Calculated properties

vacuum-separated HfO₂ (100) slab containing 6 cation planes and constructed from the non-centrosymmetric orthorhombic structure (space group Pca2_1), polar axis c, 1×2 cell, bare, doped with 1 Al for Hf and 1 interstitial H per 51 Å² cell, dopants in the second cation layer / LDA on r2SCAN+rVV10 geometries (remark: not checked against measurements; includes a lasting rearrangement of the host) / E_sol (from α-Al2O3 and H₂O, releasing m-HfO₂): -0.613 eV per Al / vacuum-level step change ΔΔE_vac (doped minus undoped, dopant side minus opposite side): 0.19 eV